Calculated properties

At the optB86b-vdW level, a neutral missing In atom in ordered In₀.₅Ga₀.₅BN₂ (space group I4̄2m) (32 atoms per supercell) (remark: doubtful: the moment doesn't fit the electron count, so bands are partly filled on this k-mesh) shows a calculated largest gap near E_F of 1.143 eV and a calculated ε(lowest unoccupied) − ε(highest occupied) of 0.000 eV.

At the HSE06 level, a Sn-for-P substitution (site 2 of 2) in Al₇P₄As₃ (space group C2) (1-in-8 replacement) shows a calculated largest gap near E_F of 0.873 eV, a calculated ε(lowest unoccupied) − ε(highest occupied) of 0.169 eV, a total spin moment m_s of the cell of 1 μ_B and a maximum local spin moment of 0.246 μ_B.

At the r2SCAN level, a N-for-O substitution in strontium lanthanum ruthenium oxide (SrLa₂RuO₆) (space group R3̄) (1-in-24 replacement) shows a calculated largest gap near E_F of 0.479 eV and a calculated ε(lowest unoccupied) − ε(highest occupied) of 0.479 eV.

At the B1WC level, Zn substituting for Hg in MgCdHg2Te4 (space group I-42m) (1 in 8) shows a calculated largest gap near E_F of 1.135 eV and a calculated ε(lowest unoccupied) − ε(highest occupied) of 1.135 eV.